compound & symmetry & method & remark & top zone-centre optical mode [1/cm] \\
\hline
MoIr$_5$Si$_4$ & P4/mmm & HSE06 & without LO-TO splitting & 466 \\
NbNi$_7$ & P$\bar{6}$m2 & HSE06 & without LO-TO splitting & 286 \\